1. N on O's site with added F near the interface of amorphous Al2O3 on amorphous InGaZnO4, 0.2 Å into the amorphous InGaZnO4 from interface 1: r2SCAN (remark: one site in one model; one charge is only metastable; the glass itself may hold the carrier; the same calculation in HSE06 missed its lab check) transition level above valence band of amorphous InGaZnO4 (-1/-2) 1.60 eV
2. an O vacancy with added 2 Cl near the interface of amorphous SiO2 on amorphous InGaZnO4, 0.8 Å into the amorphous InGaZnO4 from interface 1: HISS (remark: one site in one model; a metastable level in HSE06; includes a wider rearrangement of the stack; the same calculation in HSE06 missed its lab check) transition level above valence band of amorphous InGaZnO4 (+1/0) 1.54 eV
3. interstitial oxygen near the interface between amorphous HfO₂ and the underlying amorphous InGaZnO₄, 0.5 Å into the amorphous HfO2 from interface 1, bonded to 1 Hf + 1 O + 1 Zn at charge 0, bonded to 1 Hf + 1 In + 1 Zn at charge -2: TASK (remark: one site in one model; a metastable level in HSE06; its depth differs with its charge; the same calculation in HSE06 missed its lab check) transition level above valence band of amorphous InGaZnO4 (0/-1) 1.54 eV